DFT results

crystal  space group  case  theory  result
monoclinic ZrO2  P21/c  F on O's site next to N on O's site  r2SCAN  Eb ((F_O-N_O)^3+ from F_O^+ + N_O^2+, positive means attraction) -0.23 eV; Eb ((F_O-N_O)^0 from F_O^+ + N_O^-, positive means attraction) 0.31 eV
HfZrO4  Pc  Al on Hf's site next to F on O's site, an ordered alloy  HSE06  Eb ((Al_Hf-F_O)^+ from Al_Hf^0 + F_O^+, positive means attraction) 0.21 eV; Eb ((Al_Hf-F_O)^0 from Al_Hf^- + F_O^+, positive means attraction) 0.58 eV; Eb ((Al_Hf-F_O)^- from Al_Hf^- + F_O^0, positive means attraction) 0.44 eV; Eb ((Al_Hf-F_O)^2- from Al_Hf^- + F_O^-, positive means attraction) 0.33 eV
sapphire (Al2O3)  -  silicon on the aluminum site neighboring the hydrogen interstitial (Si_Al–H_i)  PBE0  Eb ((Si_Al-H_i)^2+ from Si_Al^+ + H_i^+, positive means attraction) -0.37 eV; Eb ((Si_Al-H_i)^0 from Si_Al^+ + H_i^-, positive means attraction) 0.54 eV
β-Si3N4  P63/m  Ge on Si's site next to a vacancy of N  HSE06  Eb (p-type limit, EF = Ev, positive means attraction) 0.24 eV; Eb (EF = Ev + Eg/2, positive means attraction) 1.17 eV; Eb (n-type limit, EF = Ec, positive means attraction) 0.09 eV; Eb (neutral defects, positive means attraction) 1.17 eV